We ran LAK ΔSCF on r2SCAN geometries on an In atom (with a share of the trapped electrons; neighbours O at 2.05, 2.12, 2.17 and 2.18 Å; nearest metal In at 3.05 Å; 4.28 Å from the defect) at interstitial H (charge -1; as a hydroxyl; nearest metals Zn at 2.3 Å, In at 2.5 Å, In at 2.6 Å, In at 2.7 Å and In at 2.9 Å) in a-InGaZnO4 obtained at a quenching rate of 270 K ps⁻¹ (remark: not checked against measurements; a learned potential made the glass; metals trap two of the electrons, and in HSE06 such forms are almost never as stable as charge +1; without the cell's charged background, about 0.2 eV higher per unit of positive charge) and found that its core-level In 3d binding-energy shift (relative to its element's mean in the defect-free film) is -0.42 eV.